Computed values

SevenNet-l3i5 (machine-learned potential) gives the indium gallium aluminum arsenide In3GaAl2As6 (space group C222, No. 21) a bulk modulus K of 56 GPa.

DFT (r2SCAN) gives Ga3In5N4As4 (space group R3m, No. 160) a crystallographic density Dx of 6.011 g/cm^3, a mean nearest-neighbour (NN) spacing of 2.248 Å, a cell parameter a of 3.793 Å, a unit-cell parameter c of 75.78 Å and an average of the 4 shortest interatomic distances from the N site of 2.227 Å.